antiparallel bilayer of boron phosphide on WS2 midway between AbA Ba and AbA Cb stacking, registry given bottom first, anions in caps, strained to a shared lattice constant a / r2SCAN+rVV10 (remark: not checked against measurements) / energy relative to AbA Ba stacking -4.83 meV per unit cell / interlayer spacing between the facing atomic planes 3.525 Å / electrostatic potential step (vacuum above minus below) 115.9 mV
an antiparallel bilayer of boron phosphide on MoS2 midway between AbA Ba and AbA Cb stacking, sites lettered from the bottom, anions in capitals, strained to a common lattice / DFT-LDA (remark: not checked against measurements) / energy relative to AbA Ba stacking -5.53 meV per unit cell / interlayer spacing between the facing atomic planes 3.330 Å / electrostatic potential step (vacuum above minus below) 227.6 mV